Mg2Pt3O8 in #166 was studied in SevenNet-l3i5 (machine-learned potential), where its Hill shear modulus equals 31.33 GPa, its VRH-averaged elastic modulus E equals 86.31 GPa, its c11 equals 219.6 GPa, its c12 equals 99.28 GPa, its c13 equals 58.52 GPa and its c33 equals 194.5 GPa.